- MgCdZnS3 (Cm): AM05+U calculated energy band gap 2.2 eV
- Co3NiMn4 (Im-3m): mBEEF mean density of states in a window of roughly ±0.2 eV centred on EF 0.639 states/eV per atom, near-EF spin polarization 64.07 %, largest single-site spin moment (m_max) 3.350 Bohr magnetons